Calculated properties

Crystal & Symmetry & System & Method & Remark & Result & experiment \\
\hline
cubic Fr2LuAgI6 & Fm-3m, No. 225 & - & PBEsol & - & hole mass (harmonic mean over directions) 0.477 m_e; shear modulus (Hill average) 8.79 GPa; Young's modulus (Hill average) 23.37 GPa; elastic constant C11 35.27 GPa; elastic constant C12 16.59 GPa; elastic constant C44 8.44 GPa & - \\
orthorhombic Ga5P4Sb & Imm2, No. 44 & +0.5% isotropic strain within the (100) plane & DD-r2SCANH & - & calculated smallest direct gap 1.489 eV & - \\
triclinic CaAuF5 & P-1, No. 2 & - & DD-RSH-CAM & - & calculated smallest direct gap 8.946 eV & - \\
cubic Ba2AuBi & Fm-3m, No. 225 & - & r2SCAN & - & calculated smallest direct gap 1.100 eV & - \\
tetragonal PbSnAs2 & I-42d, No. 122 & - & optB88-vdW & - & density of states within about 0.2 eV of the Fermi level 0.150 states/eV per atom & - \\
cubic Cu2O & Pn-3m, No. 224 & +1.5% strain applied along the [111] axis & PBEsol & - & calculated smallest direct gap 0.539 eV & unstrained Cu2O (cuprite, Pn-3m): band gap = 2.17 eV \\
tetragonal TiWAl & I4mm, No. 107 & - & HSE06 & - & formation energy -0.13 eV/atom & - \\
rhombohedral Pt3Se8 & R-3, No. 148 & - & SevenNet-0 (machine-learned potential) & - & bulk modulus 46 GPa & - \\
tetragonal BaSc2Y & P4/mmm, No. 123 & - & HSE03 & - & density of states within about 0.2 eV of the Fermi level 1.663 states/eV per atom; mean Fermi velocity 1.882 10⁵ m/s & - \\
trigonal AuGeSb & P3m1, No. 156 & - & optB86b-vdW & - & volume 22.2 Å³/atom & - \\
hexagonal GdIr3Pt2 & P6/mmm, No. 191 & - & PBEsol & without LO-TO splitting & highest zone-center phonon 233 cm-1 & - \\
BaSrAg4Ge2Si2 & Amm2 & +3% biaxial strain in the (001) plane & r2SCAN & - & calculated band gap 0.00 eV & - \\
La4S2TeSeH4 & C2/m & +2.4% biaxial strain in the (001) plane & PBEsol & - & energy relative to the unstrained cell 10.87 meV/atom; mean in-plane stress, positive in tension 3.681 GPa & - \\
B2 CoAl & Pm-3m & +3% biaxial strain in the (111) plane, other dimensions held & LDA & - & density of states within about 0.2 eV of the Fermi level 0.540 states/eV per atom; mean Fermi velocity 2.949 10⁵ m/s; energy relative to the unstrained cell 29.82 meV/atom; mean in-plane stress, positive in tension 13.40 GPa & - \\
InAl2Sb3 & I-4m2 & - & PBEsol & without LO-TO splitting & highest zone-center phonon 322 cm-1 & - \\
triclinic Zr2TaNb5O12 & P1, No. 1 & - & HSE06 & doubtful: it includes the strain energy of another functional's geometry & energy of mixing from ZrNb3O6 and ZrTa3O6 in the R-3 structure -2.401 meV/atom & - \\
InN & F-43m & - & r2SCAN & - & highest zone-centre vibration of the computed cell 573.9 cm⁻¹ & - \\
LuTiNO2 & I212121 & - & r2SCAN+D3(BJ) & without LO-TO splitting & highest zone-center phonon 893 cm-1 & - \\
1:2 ordered perovskite Ba3CaTa2O9 & - & +1.5% shear, axes [1-100] and [11-20] & CHGNet 0.3.0 (machine-learned potential) & - & energy relative to the unstrained cell 0.553 meV/atom; shear stress 0.783 GPa & - \\
tetragonal TiHfCu2Ge4 & P4mm, No. 99 & - & PET-OMat-S (machine-learned potential) & - & lowest optical phonon at the zone centre (negative if imaginary) 86.67 cm⁻¹ & - \\
triclinic Cs3KLi4O4 & P1, No. 1 & - & r2SCAN & - & formation energy -1.43 eV/atom & - \\
tetragonal Ba2NaAuO4 & P4/mmm, No. 123 & - & PBEsol & - & lowest optical phonon at the zone centre (negative if imaginary) 65.57 cm⁻¹; mean electronic relative permittivity 4.366; long-wavelength refractive index (mean over directions) 2.090 & - \\
Sr2PdH4 & I4/mmm & - & PBEsol & - & lowest optical phonon at the zone centre (negative if imaginary) 93.02 cm⁻¹ & - \\
LiNbO3-type MgTiO3 & - & +2% [11-20] uniaxial strain, lateral dimensions fixed & r2SCAN & - & energy relative to the unstrained cell 4.111 meV/atom; uniaxial stress, positive in tension 6.357 GPa & - \\